Calculated properties

| compound | space group | theory | theoretical E_g (direct) [eV] |
|---|---|---|---|
| La2In2Se5S | Cm | r²SCAN+D3(BJ) | 0.717 |